formula	space group	functional	B_0 [GPa]
ZrRuCl6	P31m	rVV10	19
Ru3TiAl2	P-3m1	PET-OMAD-S (machine-learned potential)	202
Hf2GaN	P6_3/mmc	DFT-PBEsol	171
PdAgZn2	Fm-3m	HISS	122
In5SnBi2SbTe	P1	DFT-PBEsol	37
TiHg2Cu3	P-3m1	PET-OMat-S (machine-learned potential)	98
Hf2Rh2AsP	P-4m2	DFT-PBEsol	173
Ca4Cu	Pm-3m	DFT-PBEsol	24
InAl2As2Sb	P3m1	PBEsol+D3(BJ)	64
HgGa4As4Se	R3m	DFT-PBEsol	65
RuCuAl4	R-3m	PET-MAD-S 1.6 (machine-learned potential)	113
Ca3BeN2O	P4/mmm	MACE-MPA-0+D3(BJ) (machine-learned potential)	102
CuAsS	P-3m1	DFT-PBEsol	82
Mg2Pb3S3Se2	R-3m	PET-MAD-S 1.6 (machine-learned potential)	58
CsBrCl2	R-3m	DFT-PBEsol	12
CdZnIn4O8	R3m	DFT-PBEsol	146
Mg2CdZnS4	Amm2	PET-OMAD-S+D3(BJ) (machine-learned potential)	65
Al2GaAs3	R3	GFN1-xTB (tight binding)	63
TiOs2Sn	Fm-3m	hybrid DFT (HSE06)	267
MoRu2Ni	P-6m2	hybrid DFT (HSE06)	280
Ag2CdSnSeS3	Pm	DFT-PBEsol	53
Rb2AuAs	Cmcm	DFT-PBEsol	20
Ca6Se3Te2S	C2/m	DFT (LDA)	53
RbAu2PSe4	I222	HISS+SOC	15